| compound | space group | functional | result |
|---|---|---|---|
| RhTiZn2 | #11 | r²SCAN | imaginary dielectric function ε_2 (interband only) at 3 eV 18; imaginary dielectric function ε_2 (interband only) at 5 eV 9.5 |
| HfSc4Zn5 | #123 | r²SCAN | reflectance at a wavelength of 450 nm 47 %; reflectance at a wavelength of 550 nm 52 %; reflectance at a wavelength of 633 nm 51 %; reflectance at a wavelength of 650 nm 51 % |
| Co2Cu | #164 | r²SCAN | avg. Bader vol. (Co) 10.9 Å^3; avg. Bader vol. (Cu) 11.2 Å^3 |
| CaF9Hg2Rb3 | #164 | HSE06 | computed energy band gap 3.95 eV |
| AuO6P2 | #15 | r²SCAN | 5d orbital population per Au atom (occupied states) 9.2; mean energy of the filled gold 5d states measured from the valence band edge -3.04 eV; 3p orbital population per P atom (occupied states) 1.0; mean energy of the filled phosphorus 3p states measured from the valence band edge -7.01 eV; 2p orbital population per O atom (occupied states) 4.8; mean energy of the filled oxygen 2p states measured from the valence band edge -4.67 eV |
| Cu2GaPtSc4 | #166 | r²SCAN | shortest Sc–Pt bond length 2.78 Å; shortest Sc–Cu bond length 2.79 Å; shortest Sc–Ga bond length 2.86 Å |
| SrTiVO5 | C2/c | r²SCAN+U shifted to the HSE06 gap | index of refraction at 589 nm approximately perpendicular to the bc-plane 2.23; n (E ∥ b, λ = 589 nm) 2.37; refractive index at 589 nm at 8° to the c axis 2.43 |
| ordered Ba1.5Ca0.5Si | #72 | r²SCAN | first-order pressure coefficient of the electronic gap -121 meV/GPa; computed volume deformation potential of the band gap a_V 2.50 eV; computed dE_g^dir/d ln V 2.50 eV; B 20.6 GPa |